{"compound": "CaPdZn", "space_group": "Imma", "method": "PET-OMat-S (machine-learned potential)", "formation energy [eV/atom]": -0.59}
{"compound": "cubic Mn2RuSn", "space_group": "F-43m", "system": "biaxial ε_∥ = -0.5%, (111) plane", "method": "SevenNet-l3i5 (machine-learned potential)", "remark": "without LO-TO splitting", "highest zone-center phonon [cm-1]": 213}
{"compound": "CuHfSc2", "space_group": "P4/mmm", "system": "ε_[001] = -1%, uniaxial", "method": "HSE06 hybrid DFT", "lowest optical phonon at the zone centre (negative if imaginary) [cm⁻¹]": 59.33}
{"compound": "Al3GaO6", "space_group": "Cm", "method": "r2SCAN meta-GGA", "bulk modulus [GPa]": 201}
{"compound": "Bi2CaGa2O7", "space_group": "R32", "method": "HSE06 hybrid DFT", "calculated band gap [eV]": 4.43}
{"compound": "LiYBr4", "space_group": "C2/m", "method": "PET-MAD-S 1.6+D3(BJ) (machine-learned potential)", "remark": "without LO-TO splitting", "highest zone-center phonon [cm-1]": 261}
{"compound": "AsRuZn", "space_group": "P4/nmm", "method": "HSE06 hybrid DFT", "density of states within about 0.2 eV of the Fermi level [states/eV per atom]": 0.333, "shear modulus (Hill average) [GPa]": 71.52, "Young's modulus (Hill average) [GPa]": 184.3, "elastic constant C11 [GPa]": 256.5, "elastic constant C12 [GPa]": 95.53, "elastic constant C13 [GPa]": 84.97}
{"compound": "Al4NP2As", "space_group": "R3m", "system": "at 6 GPa", "method": "CHGNet 0.3.0 (machine-learned potential)", "remark": "doubtful: it relaxed to a cell whose proportions differ from the given one's by over 8%", "volume [Å³/atom]": 17.2}
{"compound": "MgSn", "space_group": "P-6m2", "system": "in the InSn lattice", "method": "DFT (PBEsol)", "remark": "doubtful", "mean Fermi velocity [10⁵ m/s]": 12.29}
{"compound": "B2CCuNiY", "space_group": "I-4m2", "method": "HSE06 hybrid DFT", "density of states within about 0.2 eV of the Fermi level [states/eV per atom]": 0.350}
{"compound": "L12 InPt3", "space_group": "Pm-3m", "system": "biaxial ε_∥ = -0.8%, (111) plane", "method": "HISS", "density of states within about 0.2 eV of the Fermi level [states/eV per atom]": 0.527, "mean Fermi velocity [10⁵ m/s]": 5.333, "energy relative to the unstrained cell [meV/atom]": 2.363, "mean in-plane stress, positive in tension [GPa]": -3.045}
{"compound": "Ga2In2N3Sb", "space_group": "R3m", "method": "r2SCAN meta-GGA", "remark": "without LO-TO splitting", "highest zone-center phonon [cm-1]": 620}
{"compound": "BrCl2HRb4", "space_group": "P2/m", "system": "ε_[100] = +1%, uniaxial", "method": "G0W0+BSE", "remark": "doubtful: the k-points may have missed a band edge, or a crossing of bands", "binding energy of the lowest direct exciton [eV]": 1.440}
{"compound": "MgAgAs-type GePtTi", "system": "biaxial ε_∥ = +0.8%, (001) plane", "method": "DFT (PBEsol)", "lowest optical phonon at the zone centre (negative if imaginary) [cm⁻¹]": 196.0}
{"compound": "GaMgNi2", "space_group": "P4/mmm", "method": "HSE06 hybrid DFT", "remark": "without LO-TO splitting", "highest zone-center phonon [cm-1]": 341}
{"compound": "magnesium germanium nitride", "space_group": "R-3m", "method": "DFT (PBEsol)", "volume [Å³/atom]": 9.5}
{"compound": "C3HfMoTi", "space_group": "Imm2", "method": "r²SCAN+SOC", "volume [Å³/atom]": 10.9}
{"compound": "Ag2CS3", "space_group": "P21/m", "method": "HISS", "calculated band gap [eV]": 1.04}
{"compound": "C2Hf2Zr", "space_group": "R-3m", "method": "r2SCAN meta-GGA", "volume [Å³/atom]": 15.2}
{"compound": "stannite-type copper zinc germanium selenide", "system": "biaxial ε_∥ = +2%, (001) plane", "method": "MACE-MPA-0 (machine-learned potential)", "energy relative to the unstrained cell [meV/atom]": 3.556, "mean in-plane stress, positive in tension [GPa]": 1.241}
{"compound": "Ti2IrSi5", "space_group": "C222", "method": "PET-OMat-S (machine-learned potential)", "lowest optical phonon at the zone centre (negative if imaginary) [cm⁻¹]": 101.8}
{"compound": "AsNNb3", "space_group": "Pm-3m", "method": "rMS-RPBEl", "volume [Å³/atom]": 14.9}
{"compound": "Ba2Zn2SiSn", "space_group": "P-6m2", "method": "vdW-DF", "density of states within about 0.2 eV of the Fermi level [states/eV per atom]": 0.210, "shear modulus (Hill average) [GPa]": 25.23, "Young's modulus (Hill average) [GPa]": 61.15, "elastic constant C11 [GPa]": 75.14, "elastic constant C12 [GPa]": 16.46, "elastic constant C13 [GPa]": 20.48}
{"compound": "CuAu-ordered Ga0.5Al0.5N", "method": "DFT (PBEsol)", "energy relative to the R3m structure [meV/atom]": -2.82}